{"formula": "GaN", "case": "N vacancy complexed with a Mn-on-Ga substitution, charge 0, spin 5/2, about Cs symmetry, nucleus: N with 4 Ga at 1.94 to 1.97 Å, 3.16 Å from the atom with the most spin", "xc": "PBEsol on HSE06 geometries", "isotropic hyperfine parameter A_iso of ¹⁴N [MHz]": 2.28, "¹⁴N anisotropic hyperfine constant b (A∥ = a + 2b) [MHz]": 0.38, "¹⁴N quadrupole coupling constant e²qQ/h [MHz]": 0.65, "spin density integrated over the atom's Voronoi cell [electrons]": 0.034}
{"formula": "AlN", "case": "O-on-N substitution complexed with a Hf-on-Al substitution, charge -1, spin 1/2, about Cs symmetry, nucleus: N with 3 Al at 1.86 to 1.89 Å and 1 Hf at 2.09 Å, 2.09 Å from the atom with the most spin, mean of 2 alike", "xc": "PBEsol on HSE06 geometries", "isotropic hyperfine parameter A_iso of ¹⁴N [MHz]": 0.26, "¹⁴N anisotropic hyperfine constant b (A∥ = a + 2b) [MHz]": 1.30, "¹⁴N quadrupole coupling constant e²qQ/h [MHz]": -0.77, "spin density integrated over the atom's Voronoi cell [electrons]": 0.042}